{"compound": "rhombohedral ordered Hf₀.₃₇₅Zr₀.₆₂₅N", "space_group": "R3̄m", "method": "r²SCAN", "a [Å]": 6.452, "lattice parameter c [Å]": 15.83}